When the etch step *Y + *OH + HBr(g) → *Y-Br + H2O(g) (HBr turning OH into H2O; once the site has reacted with 1 HBr) on pristine bixbyite Y<sub>2</sub>O<sub>3</sub>(111) (1.94 nm² cell) is calculated with transition-state theory on HSE06-D3(BJ)//r²SCAN+rVV10 (remark: not checked against measurements), the base-10 logarithm of the reaction rate in s⁻¹ per unoccupied site, starting from the gaseous reactant at 1 Torr and 25 °C is 1.5, the base-10 logarithm of the reaction rate in s⁻¹ per unoccupied site, starting from the gaseous reactant at 1 Torr and 250 °C is 2.0, the base-10 logarithm of the reaction rate in s⁻¹ per unoccupied site, starting from the gaseous reactant at 1 Torr and 600 °C is 2.3, the log₁₀[k(25 °C)/s⁻¹] for reaction from the adsorbed complex is 4.7, the log₁₀[k(250 °C)/s⁻¹] for reaction from the adsorbed complex is 7.9 and the log₁₀[k(600 °C)/s⁻¹] for reaction from the adsorbed complex is 9.5.
When an O atom (neighbours Ga at 1.86 Å (which has 4 O), Ga at 1.95 Å (4 O), Zn at 2.05 Å (4 O), In at 2.26 Å (6 O)) in amorphous oxide with a metal composition of In:Ga:Zn = 4:1:1 (defect-free, quenched sample 7, rearranged to a lower form, 1 eV broadening, energy scale calibrated to ZnO's measured peak) is calculated with r²SCAN with half a core hole (remark: not checked against measurements; a learned potential made the glass), the O K-edge XAS peak cross-section (1st of 2 peaks) is 1.02 Mb and the O K-edge XANES peak height (absolute cross section, 2nd of 2 peaks) is 1.52 Mb.